Calculated properties

[rev-vdW-DF2] bond scission in cyclo[C(C(C)(CH3))CHCHC(CH2)CHCH]* that forms cyclo[C(C(C)(CH3))CHCC(CH2)CHCH]* and an adatom of H on Ru(0001) (remark: this method missed its lab check): activation energy from the adsorbed reactant = 0.89 eV
[optB88-vdW//rev-vdW-DF2] Si2H6* → 2 SiH3* on Si-precovered Mo(110) (10.7 Si/nm²), supercell area of 1.12 nm² (remark: the same calculation in rev-vdW-DF2 missed its lab check on clean surfaces' barriers): activation energy from the adsorbed reactant = 0.78 eV, reverse barrier height, E_b,rev, from products at infinite separation on the surface = 1.99 eV, energy of the activated complex relative to the reactant in the gas phase = 0.31 eV